First-principles data

rhombohedral GeN4Si2 (R3m, rhombohedral) / r2SCAN+rVV10 / electron effective mass 0.37 m0
orthorhombic ordered Ge0.5Si0.5O2 (Cmmm, orthorhombic), at 8 GPa / GLLB-SC / electron effective mass 0.39 m0
PbLa2TiO6 (R32), at 6 GPa / r2SCAN / electron effective mass 2.95 m0
monoclinic AlGaIn2Se6 (Cm, monoclinic) / PBEsol / electron effective mass 0.14 m0
orthorhombic ordered W0.75Mo0.25S2 (Imm2, orthorhombic), +2% uniaxial strain along [100] / PBE+D3(BJ) (remark: doubtful) / electron effective mass 0.60 m0
trigonal Al2GaIn3P6 (P3m1, trigonal) / PBEsol+D3(BJ) / electron effective mass 0.13 m0
NaScHf2O6 (Pmm2) / PBE (remark: doubtful) / electron effective mass 0.91 m0
tetragonal In3Ru (P4_2/mnm, tetragonal), +1.5% uniaxial strain along [001] / r2SCAN / electron effective mass 0.73 m0
CsAu3AsCl (P3m1) / PBE / electron effective mass 0.20 m0
rhombohedral Ag3Cl4Cu (R-3m, rhombohedral) / GFN1-xTB (tight binding) / electron effective mass 0.63 m0
rhombohedral BaTiO3 (R3m), -2.4% biaxial strain in the (0001) plane / LDA / electron effective mass 0.59 m0; vs measured: unstrained BaTiO3 (P4mm): electron mass 6.5 m_e
glaserite-type K3NaO8Se2 (P-3m1, trigonal), +1.5% uniaxial strain along [1-100] / SCAN / electron effective mass 0.56 m0